Simulation summary

Calculations on CaRh$_{2}$O$_{4}$ (Pnma) (T/K = 300) with r2SCAN meta-GGA yield a κ$_{L}$ along a of 7.5 W/(m K), a LTC along the b-axis of 26 W/(m K) and a lattice thermal conductivity along the c axis of 11 W/(m K).
With r2SCAN meta-GGA, we obtain for YF$_{3}$ (P6$_{3}$/m) (T/K = 300) a κ$_{L}$ along a of 5.8 W/(m K), a LTC along the b-axis of 5.8 W/(m K) and a lattice thermal conductivity along the c axis of 10 W/(m K).
Calculations on CoSO$_{4}$ (Cmcm) (T/K = 300) with r2SCAN+U yield a κ$_{L}$ along a of 8.0 W/(m K), a LTC along the b-axis of 5.8 W/(m K) and a lattice thermal conductivity along the c axis of 5.5 W/(m K).
Calculations on GeO (Pca2$_{1}$) (T/K = 300) with r2SCAN+rVV10 yield a lattice thermal conductivity (k$_{L}$) of 12 W/(m K), a κ$_{L}$ (isotopically pure) of 13 W/(m K), a lattice thermal conductivity at a grain size of 100 nm of 6.7 W/(m K), a phonon thermal diffusivity of 5.8 mm²/s, a volumetric heat capacity at constant volume of 2.15 MJ/(m³ K) and an anharmonic phonon linewidth as a percentage of phonon frequency (weighted by heat capacity) of 1.5.
With r2SCAN+U, we obtain for CoCO3 (R-3c) (at 300 K) a lattice thermal conductivity (k$_{L}$) of 10 W/(m K), a κ$_{L}$ (isotopically pure) of 10 W/(m K), a lattice thermal conductivity at a grain size of 100 nm of 7.7 W/(m K), a phonon thermal diffusivity of 3.8 mm²/s, a volumetric heat capacity at constant volume of 2.72 MJ/(m³ K) and an anharmonic phonon linewidth as a percentage of phonon frequency (weighted by heat capacity) of 1.2.
Calculations on Rb$_{2}$MnCl$_{6}$ (Fm$\bar{3}$m) (T/K = 300) with r2SCAN+U+rVV10 yield a lattice thermal conductivity (k$_{L}$) of 1.1 W/(m K), a κ$_{L}$ (isotopically pure) of 1.1 W/(m K), a lattice thermal conductivity at a grain size of 100 nm of 0.91 W/(m K), a phonon thermal diffusivity of 0.70 mm²/s, a volumetric heat capacity at constant volume of 1.51 MJ/(m³ K) and an anharmonic phonon linewidth as a percentage of phonon frequency (weighted by heat capacity) of 4.1.
With r2SCAN+rVV10, we obtain for LaEuI$_{4}$ (C2/c) (T/K = 300) a κ$_{L}$ along a of 0.88 W/(m K), a LTC along the b-axis of 0.52 W/(m K) and a lattice thermal conductivity along the c axis of 0.81 W/(m K).
Calculations on 9R-BaMnO$_{3}$ (T/K = 300) with r2SCAN+U yield a lattice thermal conductivity (k$_{L}$) of 6.3 W/(m K), a κ$_{L}$ (isotopically pure) of 6.3 W/(m K), a lattice thermal conductivity at a grain size of 100 nm of 4.4 W/(m K), a phonon thermal diffusivity of 2.5 mm²/s, a volumetric heat capacity at constant volume of 2.50 MJ/(m³ K) and an anharmonic phonon linewidth as a percentage of phonon frequency (weighted by heat capacity) of 1.4.
With r2SCAN+U, we obtain for LiFe(PO$_{4}$)(OH) (P$\bar{1}$) (T/K = 300) a κ$_{L}$ along a of 5.7 W/(m K), a LTC along the b-axis of 6.7 W/(m K) and a lattice thermal conductivity along the c axis of 5.5 W/(m K).
With r2SCAN meta-GGA, we obtain for spinel MgSc$_{2}$S$_{4}$ (T/K = 600) a lattice thermal conductivity (k$_{L}$) of 4.9 W/(m K), a κ$_{L}$ (isotopically pure) of 4.9 W/(m K), a lattice thermal conductivity at a grain size of 100 nm of 3.2 W/(m K), a phonon thermal diffusivity of 2.6 mm²/s, a volumetric heat capacity at constant volume of 1.86 MJ/(m³ K) and an anharmonic phonon linewidth as a percentage of phonon frequency (weighted by heat capacity) of 2.6.
Calculations on SrCa$_{4}$Se$_{5}$ (C2/m) (T/K = 300) with r2SCAN+rVV10 yield a lattice thermal conductivity (k$_{L}$) of 8.7 W/(m K), a κ$_{L}$ (isotopically pure) of 9.2 W/(m K), a lattice thermal conductivity at a grain size of 100 nm of 5.5 W/(m K), a phonon thermal diffusivity of 5.9 mm²/s, a volumetric heat capacity at constant volume of 1.48 MJ/(m³ K) and an anharmonic phonon linewidth as a percentage of phonon frequency (weighted by heat capacity) of 0.82.
With r2SCAN meta-GGA, we obtain for K$_{3}$SmGa$_{3}$B$_{12}$S$_{12}$I (P6$_{3}$22) (T/K = 300) a lattice thermal conductivity (k$_{L}$) of 0.47 W/(m K), a κ$_{L}$ (isotopically pure) of 0.47 W/(m K), a lattice thermal conductivity at a grain size of 100 nm of 0.45 W/(m K), a phonon thermal diffusivity of 0.33 mm²/s, a volumetric heat capacity at constant volume of 1.41 MJ/(m³ K) and an anharmonic phonon linewidth as a percentage of phonon frequency (weighted by heat capacity) of 4.9.
Calculations on NbAs (I4$_{1}$md) (T/K = 600) with r2SCAN meta-GGA (remark: metallic, and in good metals electrons carry most of the heat; the lattice part leaves out scattering by electrons, so may be too high) yield a κ$_{L}$ along a of 27 W/(m K), a LTC along the b-axis of 27 W/(m K) and a lattice thermal conductivity along the c axis of 14 W/(m K).
Calculations on W$_{3}$MoSe$_{4}$S$_{4}$ (P3m1) (T/K = 600) with r2SCAN+rVV10 yield a κ$_{L}$ along a of 46 W/(m K), a LTC along the b-axis of 46 W/(m K) and a lattice thermal conductivity along the c axis of 0.77 W/(m K).
Calculations on CoIn$_{2}$O$_{4}$ (Fd$\bar{3}$m) (T/K = 300) with r2SCAN+U yield a lattice thermal conductivity (k$_{L}$) of 23 W/(m K), a κ$_{L}$ (isotopically pure) of 23 W/(m K), a lattice thermal conductivity at a grain size of 100 nm of 8.6 W/(m K), a phonon thermal diffusivity of 8.8 mm²/s, a volumetric heat capacity at constant volume of 2.60 MJ/(m³ K) and an anharmonic phonon linewidth as a percentage of phonon frequency (weighted by heat capacity) of 1.4.
Calculations on SrNb$_{8}$O$_{14}$ (Pbam) (T/K = 300) with r2SCAN meta-GGA yield a κ$_{L}$ along a of 3.1 W/(m K), a LTC along the b-axis of 2.8 W/(m K) and a lattice thermal conductivity along the c axis of 4.9 W/(m K).
With r2SCAN+rVV10, we obtain for SiSe$_{2}$ (P2$_{1}$/c) (T/K = 600) a lattice thermal conductivity (k$_{L}$) of 1.2 W/(m K), a κ$_{L}$ (isotopically pure) of 1.3 W/(m K), a lattice thermal conductivity at a grain size of 100 nm of 1.1 W/(m K), a phonon thermal diffusivity of 0.82 mm²/s, a volumetric heat capacity at constant volume of 1.51 MJ/(m³ K) and an anharmonic phonon linewidth as a percentage of phonon frequency (weighted by heat capacity) of 2.4.
With r2SCAN meta-GGA, we obtain for SrMg$_{3}$TiN$_{4}$ (Cm) (T/K = 600) a κ$_{L}$ along a of 3.8 W/(m K), a LTC along the b-axis of 6.0 W/(m K) and a lattice thermal conductivity along the c axis of 3.5 W/(m K).
Calculations on ZnV$_{2}$Te$_{2}$O$_{10}$ (P$\bar{1}$) (T/K = 600) with r2SCAN meta-GGA yield a κ$_{L}$ along a of 1.5 W/(m K), a LTC along the b-axis of 2.3 W/(m K) and a lattice thermal conductivity along the c axis of 1.7 W/(m K).
Calculations on La$_{2}$CoMnO$_{6}$ (P2$_{1}$/c) (T/K = 600) with r2SCAN+U yield a κ$_{L}$ along a of 2.7 W/(m K), a LTC along the b-axis of 2.3 W/(m K) and a lattice thermal conductivity along the c axis of 2.4 W/(m K).
Calculations on layered perovskite LiLaTiO$_{4}$ (T/K = 600) with r2SCAN meta-GGA yield a κ$_{L}$ along a of 4.0 W/(m K), a LTC along the b-axis of 4.0 W/(m K) and a lattice thermal conductivity along the c axis of 2.7 W/(m K).
Calculations on GaAl$_{2}$N$_{3}$ (Cm) (T/K = 600) with r2SCAN meta-GGA yield a lattice thermal conductivity (k$_{L}$) of 51 W/(m K), a κ$_{L}$ (isotopically pure) of 52 W/(m K), a lattice thermal conductivity at a grain size of 100 nm of 21 W/(m K), a phonon thermal diffusivity of 15 mm²/s, a volumetric heat capacity at constant volume of 3.39 MJ/(m³ K) and an anharmonic phonon linewidth as a percentage of phonon frequency (weighted by heat capacity) of 0.65.
Calculations on MnFeSi$_{2}$O$_{6}$ (C2/c) (T/K = 600) with r2SCAN+U yield a κ$_{L}$ along a of 2.0 W/(m K), a LTC along the b-axis of 2.0 W/(m K) and a lattice thermal conductivity along the c axis of 4.0 W/(m K).
Calculations on Ba$_{2}$FeSbO$_{6}$ (Fm$\bar{3}$m) (T/K = 300) with r2SCAN+U yield a lattice thermal conductivity (k$_{L}$) of 7.0 W/(m K), a κ$_{L}$ (isotopically pure) of 7.1 W/(m K), a lattice thermal conductivity at a grain size of 100 nm of 4.7 W/(m K), a phonon thermal diffusivity of 2.8 mm²/s, a volumetric heat capacity at constant volume of 2.56 MJ/(m³ K) and an anharmonic phonon linewidth as a percentage of phonon frequency (weighted by heat capacity) of 2.0.